DFT results

crystal & space group & system & theory & wire-grid PER at 240 nm [dB] & TM transmittance of the wire-grid polarizer at 240 nm [%] \\
\hline
delafossite CuCoO2 & R-3m & gap: HSE06, wavelength: 240, period: 100, width: 30, height: 150 & Meep, on r2SCAN+U with the gap of HSE06 & 43.9 & 38 \\